DFT results

## gamma-indium monoselenide, Ir replacing In (site 2 of 2), 1 in 14
DFT (LDA) results
remark: doubtful: the moment doesn't fit the electron count, so bands are partly filled on this k-mesh
net μ<sub>spin</sub> per cell: 0.792 Bohr magnetons
maximum atom-resolved spin moment: 0.367 Bohr magnetons

## Sc<sub>2</sub>ZrZn [P4/mmm], neutral Sc on the Zr site, 32-atom cell
rev-vdW-DF2 results
density of states within about 0.4 eV of the Fermi energy: 1.113 states/eV per atom

## Cs<sub>2</sub>Po<sub>5</sub> [C2/m], (001)-oriented surface, 15.9 Å film
DFT (PBEsol) results
surface energy γ: 0.21 J m⁻²

## Y<sub>2</sub>TeS [P6<sub>3</sub>/mmc]
DFT (r2SCAN) results
density of states within about 0.2 eV of the Fermi energy: 0.268 states/eV per atom

## Nb<sub>6</sub>MoCr [I4/mmm], (100)-oriented surface, 6.8 Å film
DFT (r2SCAN) results
remark: doubtful: the cells may be in different spin or electronic states, so their differences needn't come from the stated change
electron work function: 4.51 eV

## copper aluminum telluride [Pm], 2D sheet, 1 layer
HISS results
ionisation energy: 5.35 eV

## MgLaSn [P63/mmc], In substituting for Mg, 1 in 12
DFT (r2SCAN) results
density of states within about 0.4 eV of the Fermi energy: 0.510 states/eV per atom

## Na2Li2HfO4 [C2/m], (001) surface, 18.4 Å film
DFT (r2SCAN) results
remark: doubtful: two programs disagree under PBEsol
theoretical direct band gap: 3.576 eV

## Sc<sub>8</sub>C<sub>3</sub>O [R-3m], Ta replacing Sc (next to 3 C), 1 in 16
r2SCAN+SOC results
remark: doubtful: it includes the strain energy of another functional's geometry
ΔE<sub>sub</sub>: 0.10 eV

## RbLiCrO<sub>4</sub> [P6<sub>3</sub>], Pt replacing Li, 1 in 6
r2SCAN+rVV10 results
ΔE<sub>sub</sub>: 5.12 eV

## TaNbMoP<sub>3</sub> [Amm2]
r2SCAN+SOC results
remark: doubtful: it includes the strain energy of another functional's geometry
formation energy per atom: -0.94 eV per atom

## BaPt<sub>2</sub>InSn [P2<sub>1</sub>/m], (010)-oriented surface, 9.3 Å film
SCAN+rVV10 results
electron work function: 3.66 eV